Calculated properties

Task: estimate the HSE06@PBE result for TeMoO6 (P4/mbm, no. 127).
Answer: computed energy gap 1.9 eV